Calculated properties

compound & space group & system & method & E$_{form}$ [eV per atom] \\
\hline
Hf2ZrSnS8 & P1 & P1 order & rev-vdW-DF2 & -1.39 \\
Mo$_{10}$Si$_6$C & P$\bar{3}$1m & - & DFT-PBEsol & -0.41 \\